Calculated properties

In2SnBi (P4mm) by r2SCAN+rVV10 -> width of the hyperbolic region 0.00 eV, average interband dielectric loss factor ε″ over the 800–2500 nm band 105
Ni3Ge2 (Pmma) by r2SCAN -> width of the hyperbolic region 0.00 eV, average interband dielectric loss factor ε″ over the 800–2500 nm band 39
Ta7Mo5 (Cmmm) by r2SCAN -> width of the hyperbolic region 0.00 eV, average interband dielectric loss factor ε″ over the 800–2500 nm band 32
RbNi4As3 (P4/mmm) by r2SCAN -> width of the hyperbolic region 0.62 eV, average interband dielectric loss factor ε″ over the 800–2500 nm band 17
LiSr2Pd4As3 (P-4m2) by r2SCAN -> width of the hyperbolic region 0.00 eV, average interband dielectric loss factor ε″ over the 800–2500 nm band 24
Ni5Zn4Al (P4/mmm) by r2SCAN -> width of the hyperbolic region 0.00 eV, average interband dielectric loss factor ε″ over the 800–2500 nm band 21
MgMn2AuN (P4/mmm) by r2SCAN -> width of the hyperbolic region 0.00 eV, average interband dielectric loss factor ε″ over the 800–2500 nm band 19
TmPdZn (Pnma) by r2SCAN -> width of the hyperbolic region 0.00 eV, average interband dielectric loss factor ε″ over the 800–2500 nm band 39
La6Ag2Zn (P-3m1) by r2SCAN -> width of the hyperbolic region 0.00 eV, average interband dielectric loss factor ε″ over the 800–2500 nm band 42
Pt3GaB (R32) by r2SCAN -> width of the hyperbolic region 0.00 eV, average interband dielectric loss factor ε″ over the 800–2500 nm band 54
SmMg2Cu9 (P6_3/mmc) by r2SCAN -> width of the hyperbolic region 0.00 eV, average interband dielectric loss factor ε″ over the 800–2500 nm band 57
Zr6RuGe2 (P-62m) by r2SCAN -> width of the hyperbolic region 0.00 eV, average interband dielectric loss factor ε″ over the 800–2500 nm band 45
TiVAg (I4/mmm) by r2SCAN -> width of the hyperbolic region 0.00 eV, average interband dielectric loss factor ε″ over the 800–2500 nm band 44
PdCuZn6 (C2/m) by r2SCAN -> width of the hyperbolic region 0.00 eV, average interband dielectric loss factor ε″ over the 800–2500 nm band 33
TaCo2B2 (I4/mmm) by r2SCAN -> width of the hyperbolic region 0.00 eV, average interband dielectric loss factor ε″ over the 800–2500 nm band 31
Ag4Zn3Al (P4/mmm) by r2SCAN -> width of the hyperbolic region 0.00 eV, average interband dielectric loss factor ε″ over the 800–2500 nm band 16
Cr2RhIr (Cmmm) by r2SCAN -> width of the hyperbolic region 0.00 eV, average interband dielectric loss factor ε″ over the 800–2500 nm band 56
MgZnGa (C2/m) by r2SCAN -> width of the hyperbolic region 0.00 eV, average interband dielectric loss factor ε″ over the 800–2500 nm band 37
Dy2NiSn6 (Cmmm) by r2SCAN -> width of the hyperbolic region 0.00 eV, average interband dielectric loss factor ε″ over the 800–2500 nm band 38
TiCuAl (P-62m) by r2SCAN -> width of the hyperbolic region 0.00 eV, average interband dielectric loss factor ε″ over the 800–2500 nm band 33
Hf2TiPt (P4/mmm) by r2SCAN -> width of the hyperbolic region 0.00 eV, average interband dielectric loss factor ε″ over the 800–2500 nm band 41
Pd3Se2 (Cmcm) by r2SCAN -> width of the hyperbolic region 0.00 eV, average interband dielectric loss factor ε″ over the 800–2500 nm band 42
Y2Rh5Ga4 (Fmmm) by r2SCAN -> width of the hyperbolic region 0.00 eV, average interband dielectric loss factor ε″ over the 800–2500 nm band 48
Ca2MgPt3Ge4 (P-4m2) by r2SCAN -> width of the hyperbolic region 0.00 eV, average interband dielectric loss factor ε″ over the 800–2500 nm band 28